the 2H polytype of WS₂ (P63/mmc) with vanadium replacing 12.5% of the tungsten (2.3×10²¹ dopant atoms per cm³) (non-SOC calculation, bulk layered phase, ordered array of charge-neutral dopants, undoped lattice constants from r2SCAN+rVV10) was studied in TASK on r²SCAN+rVV10 geometries (remark: not checked against measurements), where its mean energy of the lowest majority-spin V d level in the valence band (above the valence band edge) equals -1.27 eV, its bottom of the lowest majority-spin V d level in the valence band (above the valence band edge) equals -1.47 eV, its top of the lowest majority-spin V d level in the valence band (above the valence band edge) equals -1.08 eV, its filling of the lowest majority-spin V d level in the valence band equals 100 % and its share on V of the lowest majority-spin V d level in the valence band equals 33 %.